| crystal | space group | system | functional | remark | ω$_{max}$(Γ) [cm^-1] |
|---|---|---|---|---|---|
| HfNbN$_2$ | P-6m2, hexagonal | - | MACE-MPA-0 (machine-learned potential) | without LO-TO splitting | 360 |
| PbMgSeTe | R3m, rhombohedral | - | PET-OMat-S (machine-learned potential) | without LO-TO splitting | 209 |
| LaAu | Cmcm | at 0.5 GPa | WC | without LO-TO splitting | 136 |
| stannite-type Cu$_2$HgSiTe$_4$ | - | -3.6% biaxial strain parallel to (001), zero out-of-plane strain | MACE-MPA-0 (machine-learned potential) | without LO-TO splitting | 359 |
| In$_2$GaAlO$_6$ | R3, rhombohedral | - | MACE-MPA-0 (machine-learned potential) | without LO-TO splitting | 628 |
| beta-Ti$_3$Au | - | -0.8% (001) biaxial strain | PET-MAD-S 1.6 (machine-learned potential) | without LO-TO splitting | 301 |
| Au$_2$GeS$_3$ | Fdd2, orthorhombic | - | PET-OMat-S (machine-learned potential) | without LO-TO splitting | 355 |
| GeSi$_7$ | P-43m, cubic | uniaxially strained by -1% along [111] | Tersoff (force field) | without LO-TO splitting | 535 |